Within r²SCAN+rVV10, a free-standing (111) film of 5 cation layers cut from cubic (fluorite, Fm-3m) CeO2 (in-plane lattice relaxed, with areas as cut, bare) (remark: not checked against measurements) is found to have a mean cation Bader charge in cation layer 1 (counted from the surface, mean of both faces) of 2.37 e, a mean cation Bader charge in cation layer 2 (counted from the surface, mean of both faces) of 2.38 e and a mean cation Bader charge in cation layer 3 (counted from the surface, mean of both faces) of 2.38 e.